First-principles data

| Formula | Symmetry | Case | Functional | Remark | Lowest zone-center optical phonon frequency (negative if imaginary) [cm⁻¹] |
|---|---|---|---|---|---|
| Hf3Pt | Pm-3n, cubic | - | PET-OMat-S (machine-learned potential) | - | 68.57 |
| As2B5P2Sb | R3m, rhombohedral | - | PET-OMAD-S (machine-learned potential) | - | 75.37 |
| AlGa5N3P3 | P3m1, trigonal | - | PET-MAD-S 1.6 (machine-learned potential) | - | 56.32 |
| HgPSb | R3m, rhombohedral | - | LDA | - | 38.70 |
| NSc6 | P-31m, trigonal | - | MACE-MPA-0 (machine-learned potential) | - | 132.6 |
| Pd4Pt2TiZr | P4/mmm, tetragonal | - | SevenNet-0 (machine-learned potential) | - | 47.23 |
| HfSi2W2Zr | Amm2, orthorhombic | - | MACE-MPA-0 (machine-learned potential) | - | 44.35 |
| Hf2MnOs3 | R-3m | - | PET-OMat-S (machine-learned potential) | - | 63.20 |
| RhV | Pmma, orthorhombic | - | PET-OMat-S (machine-learned potential) | - | 68.85 |
| Li2HCl | R-3m | +3% biaxial strain in the (0001) plane | PET-OMat-S (machine-learned potential) | - | 130.1 |
| AuPSn | C2, monoclinic | - | SevenNet-0 (machine-learned potential) | doubtful: it relaxed to a cell whose proportions differ from the given one's by over 8% | 33.76 |
| CrGa2Ti2 | P4/mbm, tetragonal | - | PET-OMat-S (machine-learned potential) | - | 80.55 |